{"formula": "CdZn3STe3", "sg": "#160", "xc": "PBEsol", "lowest zone-centre optic mode frequency (negative when imaginary) [cm^-1]": 46.46}
{"formula": "PdCu2", "sg": "#12", "case": "2 GPa", "xc": "PET-OMat-S (machine-learned potential)", "lowest zone-centre optic mode frequency (negative when imaginary) [cm^-1]": 108.0}